Calculated properties

ordered AlSb0.5As0.5 in P4/mmm, +1.2% [110] uniaxial strain; PET-OMat-S (machine-learned potential); energy relative to the unstrained cell: 1.090 meV/atom; uniaxial stress, positive in tension: 1.320 GPa
LaPbSbO6 in P312, ε_biax = +2% in the (11-20) plane, all other strains zero; r2SCAN; energy relative to the unstrained cell: 9.826 meV/atom; mean in-plane stress, positive in tension: 5.040 GPa
GaBP2 in R3m, -1.5% [1-100] uniaxial strain; rev-vdW-DF2; energy relative to the unstrained cell: 2.118 meV/atom; uniaxial stress, positive in tension: -2.857 GPa
strontium tin oxide (SrSnO3) in Imma, +4.5% shear deformation between [001] and [100]; PBEsol; energy relative to the unstrained cell: 4.495 meV/atom; shear stress: 2.497 GPa
rock salt potassium fluoride, -1.6% (111) biaxial strain; SCAN; energy relative to the unstrained cell: 1.907 meV/atom; mean in-plane stress, positive in tension: -0.876 GPa
GeSi5 in P3m1, -0.75% (0001) biaxial strain; SCAN+rVV10; energy relative to the unstrained cell: 1.760 meV/atom; mean in-plane stress, positive in tension: -1.783 GPa
B3 zinc monoxide, [001] axis strained by +2.4%, remaining dimensions unchanged; mBEEF; energy relative to the unstrained cell: 2.130 meV/atom; uniaxial stress, positive in tension: 1.458 GPa
In4N2PAs in I-4, -1.5% (001) biaxial strain; PBEsol; energy relative to the unstrained cell: 2.856 meV/atom; mean in-plane stress, positive in tension: -1.526 GPa
LaAuSe2 in Pnnm, -3% biaxial strain in the (010) plane; PBEsol; energy relative to the unstrained cell: 5.155 meV/atom; mean in-plane stress, positive in tension: -1.011 GPa
Na2YBiTe4 in P2/m, +2% biaxial strain in the (100) plane, other dimensions held; r2SCAN; energy relative to the unstrained cell: 5.391 meV/atom; mean in-plane stress, positive in tension: 1.271 GPa
magnesium indium selenide (MgIn2Se4) in I-42m, ε_biax = +1.6% in the (110) plane, all other strains zero; WC; energy relative to the unstrained cell: 3.488 meV/atom; mean in-plane stress, positive in tension: 1.196 GPa
ordered HgSe0.5Te0.5 in R3m, +3% (11-20) biaxial strain; Stillinger-Weber (force field); energy relative to the unstrained cell: 11.60 meV/atom; mean in-plane stress, positive in tension: 1.941 GPa
MgY3N in Pm-3m, -1.5% biaxial strain in the (001) plane; HSE06; energy relative to the unstrained cell: 4.156 meV/atom; mean in-plane stress, positive in tension: -2.193 GPa
Ba2LaTaO6 (barium lanthanum tantalum oxide) in R-3, +1.6% [1-100] uniaxial strain; r²SCAN-L (remark: doubtful: a reported test of magnetic order or of stability may not show what is said of it); energy relative to the unstrained cell: 0.334 meV/atom
ordered Hg0.2Zn0.8Se0.2Te0.8 in Cm, +0.75% (001) biaxial strain; PBEsol; energy relative to the unstrained cell: 0.643 meV/atom; mean in-plane stress, positive in tension: 0.489 GPa
MgZnO2 in P-3m1, +1% uniaxial strain along [0001]; PBEsol; energy relative to the unstrained cell: 0.757 meV/atom; uniaxial stress, positive in tension: 2.766 GPa
Zn7Se4S2Te in Cm, +5.4% shear strain between [001] and [010]; SevenNet-l3i5+D3(BJ) (machine-learned potential); energy relative to the unstrained cell: 6.565 meV/atom; shear stress: 1.752 GPa
ordered In0.25Al0.75Sb0.5P0.5 in P3m1, [1-100] axis strained by +1.5%, remaining dimensions unchanged; r2SCAN; energy relative to the unstrained cell: 2.070 meV/atom; uniaxial stress, positive in tension: 1.675 GPa
Ba2MnZn2As2O2 in I4/mmm, ε_biax = +1% in the (001) plane, all other strains zero; PET-OMat-S (machine-learned potential); energy relative to the unstrained cell: 2.149 meV/atom; mean in-plane stress, positive in tension: 1.662 GPa
V3Mo5 in P4/mmm, -1.5% biaxial strain in the (001) plane; SevenNet-0 (machine-learned potential); energy relative to the unstrained cell: 5.160 meV/atom; mean in-plane stress, positive in tension: -3.683 GPa
bct elemental silicon in I4/mmm, [001] axis strained by +1.5%, remaining dimensions unchanged; CHGNet 0.3.0 (machine-learned potential); energy relative to the unstrained cell: 2.565 meV/atom; uniaxial stress, positive in tension: 2.331 GPa
ordered LiZnAs0.5P0.5 in Cm, [100] axis strained by +2.4%, remaining dimensions unchanged; PBEsol; energy relative to the unstrained cell: 3.192 meV/atom; uniaxial stress, positive in tension: 2.689 GPa
rhombohedral potassium metaniobate in R3m, +1.5% [11-20] uniaxial strain; PET-MAD-S 1.6 (machine-learned potential); energy relative to the unstrained cell: 0.554 meV/atom; uniaxial stress, positive in tension: 1.096 GPa
InGa3As4 in Pmm2, +1% biaxial strain in the (010) plane, other dimensions held; PET-OMAD-S (machine-learned potential); energy relative to the unstrained cell: 2.084 meV/atom; mean in-plane stress, positive in tension: 1.368 GPa